First-principles data

r2SCAN+rVV10 predicts that a shorted capacitor of polar (Pca21) ZrO2 (001) between Mo(110) electrodes (8 cation planes thick, bcc Mo strained to fit the film, abrupt single-domain model, polarization counted from cubic fluorite, polarized from bottom to top, with one O moved from the film's outermost layer into the electrode at the top interface, one per 80 Å², neutral cell, planes counted from the interface that the polarization points away from) (remark: not checked against measurements) has a DOS at the Fermi level in cation layer 7 of 0.0095 per eV per cation and a DOS at the Fermi level in cation layer 8 of 0.18 per eV per cation.
r2SCAN+rVV10 predicts that a tetragonal-phase (P4mm) BaTiO3 (001) capacitor with a SrO-ended SrRuO3(001) lower electrode and an Al(001) upper electrode, shorted (17 cation planes thick, ending in TiO2, cubic perovskite SrRuO3 and fcc Al strained to fit the film, abrupt single-domain model, polarized away from the top interface, reached by spontaneous reversal from the opposite polarity, planes counted from the interface that the polarization points away from) (remark: not checked against measurements; an electrode reconstructed) has a DOS at the Fermi level in cation layer 7 of 0.13 per eV per cation, a DOS at the Fermi level in cation layer 8 of 0.0013 per eV per cation, a DOS at the Fermi level in cation layer 9 of 0.071 per eV per cation, a DOS at the Fermi level in cation layer 10 of 0.00067 per eV per cation, a DOS at the Fermi level in cation layer 11 of 0.031 per eV per cation and a DOS at the Fermi level in cation layer 12 of 0.00027 per eV per cation.
r2SCAN+rVV10 predicts that a wurtzite-phase AlN(0001) layer between two platinum (111) contacts held at the same potential (8 cation planes thick, fcc Pt strained to fit the film, abrupt single-domain model, with 1 N added for each outermost cation at its top interface, polarized toward the top interface, planes counted from the interface that the polarization points away from) (remark: not checked against measurements; an electrode reconstructed) has a DOS at the Fermi level in cation layer 7 of 0.00061 per eV per cation and a DOS at the Fermi level in cation layer 8 of 0.0045 per eV per cation.
r2SCAN+rVV10 predicts that a shorted capacitor of polar (Pca21) Hf0.5Zr0.5O2 (001) between Cu(111) electrodes (8 cation planes thick, ordered alloy, fcc Cu strained to fit the film, abrupt single-domain model, polarization counted from cubic fluorite, polarized from bottom to top, with one O moved from the film's outermost layer into the electrode at the bottom interface, one per 79 Å², neutral cell, planes counted from the interface that the polarization points away from) (remark: not checked against measurements; the moved atom left the layer that it was put in) has a DOS at the Fermi level in cation layer 7 of 0.0052 per eV per cation and a DOS at the Fermi level in cation layer 8 of 0.096 per eV per cation.